Calculated properties

When PtTe5 in P2/m (+1.12% shear strain between [010] and [100]) is calculated with HSE06, the lowest ω_opt(Γ) (< 0 if imaginary) is 23.62 1/cm.

When rhombohedral Pt3SiGe4 in R3m, No. 160 is calculated with PBEsol, the lowest ω_opt(Γ) (< 0 if imaginary) is 34.49 1/cm.

When cubic intermetallic Y2CuGa in Fm-3m, No. 225 is calculated with WC, the lowest ω_opt(Γ) (< 0 if imaginary) is 74.36 1/cm.

When tetragonal intermetallic TaPd2Pt in P4/mmm, No. 123 is calculated with LDA, the lowest ω_opt(Γ) (< 0 if imaginary) is 111.9 1/cm.

We ran PET-OMAD-S (machine-learned potential) on trigonal NbHf5C6 (niobium hafnium carbide) in P-3m1, No. 164 and found that its lowest ω_opt(Γ) (< 0 if imaginary) is 71.99 1/cm.

When PtCoO2 in R-3m (-1.5% biaxial strain in the (10-10) plane) is calculated with HSE06, the lowest ω_opt(Γ) (< 0 if imaginary) is 171.4 1/cm.

We ran r2SCAN+D3(BJ) on orthorhombic Au3SF2 in Immm, No. 71 (+1.6% uniaxial strain along [100]) and found that its lowest ω_opt(Γ) (< 0 if imaginary) is -86.07 1/cm.

When orthorhombic PtNiGeSi in Pmn21, No. 31 is calculated with MACE-MPA-0 (machine-learned potential), the lowest ω_opt(Γ) (< 0 if imaginary) is 62.94 1/cm.

We ran MACE-MPA-0 (machine-learned potential) on tetragonal intermetallic PtZn2Cu4 in I4/mmm, No. 139 and found that its lowest ω_opt(Γ) (< 0 if imaginary) is 50.83 1/cm.

In the lab, unstrained MoO3 (Pnma) shows an electronic permittivity of 5.7 and a refractive index of 2.3. We ran r2SCAN on beta′-molybdic oxide (-2% biaxial strain in the (001) plane) and found that its lowest ω_opt(Γ) (< 0 if imaginary) is 72.63 1/cm, its direction-averaged optical dielectric constant is 5.525 and its long-wavelength index of refraction (isotropic average) is 2.350.

When Hf2ZnN in P63/mmc (at 4.5 GPa) is calculated with PBEsol, the lowest ω_opt(Γ) (< 0 if imaginary) is 49.79 1/cm.

We ran HSE06+D3(BJ) on orthorhombic PN2F5 in Immm, No. 71 and found that its lowest ω_opt(Γ) (< 0 if imaginary) is -397.1 1/cm.

We ran PET-OMat-S (machine-learned potential) on rhombohedral InAl3BSb5 in R3m, No. 160 and found that its lowest ω_opt(Γ) (< 0 if imaginary) is 27.52 1/cm.

We ran SevenNet-l3i5 (machine-learned potential) on orthorhombic ordered WGe0.25Si1.75 in Pmm2, No. 25 and found that its lowest ω_opt(Γ) (< 0 if imaginary) is 102.8 1/cm.

We ran r2SCAN on rhombohedral InScAl3N5 (indium scandium aluminum nitride) in R3m, No. 160 (+2.4% uniaxial strain along [0001], other dimensions held) and found that its lowest ω_opt(Γ) (< 0 if imaginary) is 74.90 1/cm, its direction-averaged optical dielectric constant is 5.324 and its long-wavelength index of refraction (isotropic average) is 2.308.

We ran PET-MAD-S 1.6 (machine-learned potential) on Sr2Au in I4/mcm and found that its lowest ω_opt(Γ) (< 0 if imaginary) is 38.56 1/cm.